crystal & space group & case & theory & remark & result \\
\hline
SbInF6 & R-3 & - & r²SCAN & - & volume 16.0 Å³ per atom \\
Rh$_{5}$Co & No. 164 & +1% (0001) biaxial strain & r²SCAN & doubtful & volume 13.6 Å³ per atom \\
Ge$_{4}$TeF$_{6}$ & No. 146 & - & GLLB-SC & doubtful & electron effective mass 0.84 electron masses \\
HfTa$_{3}$Zn$_{8}$ & No. 156 & - & MACE-MPA-0 (machine-learned potential) & - & lowest optical phonon at the zone centre (negative if imaginary) 77.59 cm⁻¹ \\
Hf2Zr2SSe7 & P3m1 & +1.5% biaxial strain in the (0001) plane & r2SCAN+rVV10 & - & lattice constant a 3.810 Å; lattice constant c 24.45 Å; density 6.071 g/cm³; mean distance to the nearest neighbour 2.671 Å; shortest distance from Hf to its first shell of neighbours 2.567 Å; longest distance from Hf to its first shell of neighbours 2.693 Å \\
CSi$_{3}$ & No. 115 & - & r²SCAN & - & volume 14.7 Å³ per atom \\
Ag$_{2}$CdZn$_{3}$Ga$_{2}$S$_{8}$ & No. 1 & at a pressure of 8 GPa & HSE & - & lattice constant a 6.261 Å; lattice constant b 6.477 Å; lattice constant c 7.709 Å; density 4.888 g/cm³; mean distance to the nearest neighbour 2.278 Å; shortest distance from Ag to its first shell of neighbours 2.430 Å \\
Ag$_{2}$Li$_{2}$TiS$_{4}$ & No. 8 & - & r²SCAN & - & electron effective mass 1.27 electron masses \\
C$_{6}$H$_{6}$Br$_{2}$N$_{2}$O & No. 2 & - & SOGGA11 & - & computed band gap 2.41 eV \\
Pu$_{3}$Sn & No. 99 & - & PET-OMat-S (machine-learned potential) & doubtful & formation energy -0.35 eV per atom \\
Ga$_{7}$AlN$_{4}$P$_{4}$ & No. 156 & - & PET-OMat-S (machine-learned potential) & - & lowest optical phonon at the zone centre (negative if imaginary) 39.22 cm⁻¹ \\
Hf$_{5}$CoZn$_{4}$ & No. 123 & - & r2SCAN+rVV10 & - & density of states within about 0.2 eV of the Fermi level 0.457 states/eV per atom \\
TiNi$_{2}$Si$_{6}$ & No. 71 & - & r²SCAN & - & density of states within about 0.2 eV of the Fermi level 0.406 states/eV per atom \\
CoRuAl$_{6}$ & No. 160 & - & GGA-PBEsol & - & volume 14.6 Å³ per atom \\
RbMgAs & No. 129 & - & r²SCAN & - & elastic constant C13 14.71 GPa; elastic constant C33 35.38 GPa; elastic constant C44 11.40 GPa; Poisson's ratio (Hill average) 0.229; longitudinal speed of sound in a polycrystal 3.749 km/s; transverse speed of sound in a polycrystal 2.224 km/s \\
Ti$_{5}$Sn$_{3}$ & No. 193 & - & HSE & - & density of states within about 0.4 eV of the Fermi level 0.466 states/eV per atom \\
TaSn2 & Fddd & - & GGA-PBEsol & - & density of states within about 0.4 eV of the Fermi level 0.507 states/eV per atom \\
MoSi2-type Ti$_{2}$Pd & No. 139 & uniaxial strain ∥ [001]: +0.5% & GGA-PBEsol & - & density of states within about 0.2 eV of the Fermi level 0.626 states/eV per atom; mean Fermi velocity 4.204 10⁵ m/s; energy relative to the unstrained cell 0.091 meV/atom; uniaxial stress, positive in tension 0.424 GPa \\
Ni$_{4}$Au$_{2}$Ag$_{3}$ & No. 12 & keeping the Pd$_{4}$Au$_{2}$Ag$_{3}$ lattice & r²SCAN & - & magnetic moment 0.32 μB per atom \\
K$_{2}$GaH$_{5}$ & No. 123 & - & PET-OMat-S (machine-learned potential) & - & shear modulus (Hill average) 12.27 GPa; Young's modulus (Hill average) 30.17 GPa; elastic constant C11 36.58 GPa; elastic constant C12 2.72 GPa; elastic constant C13 9.75 GPa; elastic constant C33 56.14 GPa \\
MnFeB$_{8}$ & No. 10 & - & SCAN+rVV10 & - & volume 7.1 Å³ per atom \\
LiNi$_{2}$ & No. 74 & - & GGA-PBEsol & - & volume 10.5 Å³ per atom \\
Mn$_{2}$IrCo$_{2}$PtAl$_{2}$ & No. 74 & - & GGA-PBEsol & - & magnetic moment 1.14 μB per atom \\
ZnSiSbAs & No. 24 & - & MACE-MPA-0 (machine-learned potential) & - & formation energy -0.06 eV per atom \\